lanthanum rhodium lead silicide (La4Rh4PbSi3) [I4mm] / PET-MAD-S 1.6 (machine-learned potential) / E_f -0.87 eV/atom
TiNbGa2As2 [P4mm], on the lattice of TiNbSi2As2 / HISS / electronic density of states near the Fermi level (within about 0.2 eV) 0.338 states/eV per atom
potassium lithium iodide (KLiI2) [Cmcm] / PET-MAD-S 1.6 (machine-learned potential) / E_f -1.67 eV/atom
Ca2BiSbO6 [R-3] / r²SCAN / E_f -2.22 eV/atom
La2CF2 [P-3m1] / rMGGAC / electron effective mass m* 0.68 mₑ
MgCdGe2P4 [I-4] / WC / calculated energy band gap 1.25 eV
RhAl7 intermetallic [P4/mmm] / HSE06 / calculated energy band gap 0.00 eV
GaB5P6 [P31m] / PBEsol / electron effective mass m* 0.30 mₑ
NbRhPb intermetallic [F-43m] / MVS / electron effective mass m* 0.20 mₑ
Mn3FeAl4 intermetallic [P4/mmm] / r²SCAN (remark: doubtful: it relaxed to a cell whose proportions differ from the given one's by over 8%) / lowest zone-center optical phonon frequency (negative if imaginary) 112.6 cm-1
strontium calcium oxide (Sr2CaO3) [P-3m1] / LDA (remark: doubtful: it includes the strain energy of another functional's geometry) / E_f -3.11 eV/atom
BaSrCaTeO6 [Cm] / PBEsol / lowest zone-center optical phonon frequency (negative if imaginary) 37.47 cm-1 / average electronic part of the relative permittivity 3.908 / long-wavelength index of refraction (isotropic average) 1.977
radium tin fluoride (RaSnF6) [R-3] / r2SCAN+D3(BJ) / lowest zone-center optical phonon frequency (negative if imaginary) 89.60 cm-1 / average electronic part of the relative permittivity 2.342 / long-wavelength index of refraction (isotropic average) 1.530 / birefringence Δn (n_e − n_o) 0.029
LaCo2SiAs [I4mm] / PBEsol / electronic density of states near the Fermi level (within about 0.2 eV) 0.669 states/eV per atom / spin polarization around the Fermi energy 23.00 % / G_H 73.54 GPa / Hill-averaged Young's modulus 185.0 GPa / C11 235.2 GPa / C12 66.36 GPa
LaCuN [P4/nmm] / optPBE-vdW / E_f -0.85 eV/atom
Sr2Ga2Al2TeS7 [Cm], -2.4% [100] uniaxial strain / r²SCAN / lowest zone-center optical phonon frequency (negative if imaginary) 49.84 cm-1 / average electronic part of the relative permittivity 4.814 / long-wavelength index of refraction (isotropic average) 2.194